Calculated properties

Compound, Space group, System, Method, Remark, Result
Al2Rh, P4/mmm, +2.25% shear strain between [100] and [001], PET-OMat-S (machine-learned potential), -, E(ε) − E(0) 1.506 meV per atom; shear stress component 1.262 GPa
Ga2AlSb3, No. 6, "+2% uniaxial strain along [001], other dimensions held", PBEsol, -, E(ε) − E(0) 3.349 meV per atom; σ_uniaxial (tensile > 0) 1.960 GPa
Zn2Hg2Se3Te, No. 6, +1.2% uniaxial strain along [100], LDA, -, E(ε) − E(0) 0.866 meV per atom; σ_uniaxial (tensile > 0) 0.863 GPa
wurtzite CuCl, P63mc, "+1.6% uniaxial strain along [1-100], other dimensions held", r2SCANh, doubtful: it includes the strain energy of another functional's geometry, E(ε) − E(0) 3.364 meV per atom
Ca5Ga2As6, Pbam, +1.2% biaxial strain in the (100) plane, PBEsol, -, E(ε) − E(0) 2.485 meV per atom; average in-plane stress (σxx + σyy)/2 (tensile > 0) 1.473 GPa
alpha-cristobalite germanium dioxide, -, +1.2% biaxial strain in the (001) plane, PET-OMat-S (machine-learned potential), -, E(ε) − E(0) 0.703 meV per atom; average in-plane stress (σxx + σyy)/2 (tensile > 0) 0.559 GPa
GaAl2PAs2, No. 119, +2% biaxial strain in the (001) plane, PBE+D3(BJ), -, E(ε) − E(0) 6.048 meV per atom; average in-plane stress (σxx + σyy)/2 (tensile > 0) 2.170 GPa
ordered Ga0.5Al0.5Sb, No. 12, +1% biaxial strain in the (001) plane, r2SCAN, doubtful, E(ε) − E(0) 1.735 meV per atom
1T-HfSe2, P-3m1, +3% biaxial strain in the (0001) plane, optB88-vdW, -, E(ε) − E(0) 18.10 meV per atom; average in-plane stress (σxx + σyy)/2 (tensile > 0) 3.639 GPa
CoPd2Au2Cu, No. 6, -2% biaxial strain in the (001) plane, EAM (force field), -, E(ε) − E(0) 10.35 meV per atom; average in-plane stress (σxx + σyy)/2 (tensile > 0) -5.960 GPa
Sr2AsF, P4/mmm, -2% biaxial strain in the (001) plane, SevenNet-l3i5 (machine-learned potential), -, E(ε) − E(0) 7.319 meV per atom; average in-plane stress (σxx + σyy)/2 (tensile > 0) -2.298 GPa
WC-type niobium nitride, No. 187, +1% uniaxial strain along [0001], PET-MAD-S 1.6 (machine-learned potential), -, E(ε) − E(0) 1.984 meV per atom; σ_uniaxial (tensile > 0) 5.849 GPa